DFT results

1. TiVF6 (Fm-3m): r2SCAN+U and HSE06 (remark: has imaginary modes) electronic permittivity 4.46, refractive index 2.11, birefringence 0.000, reflectance below the gap 0.128, electronic polarisability 15.3 Å³ per formula unit, highest polar longitudinal frequency 666 cm-1
2. CuSb(PO4)2 (P21/m): HSE06 electronic permittivity 5.14, refractive index 2.27, birefringence 0.985, reflectance below the gap 0.150, electronic polarisability 20.4 Å³ per formula unit
3. CuScSb2S5 (Cmc21): r2SCAN+rVV10 non-polar reference's energy above the crystal 154 meV/atom
4. Ba4RhSbO8 (Cmmm): r²SCAN mean longitudinal polar phonon 53 meV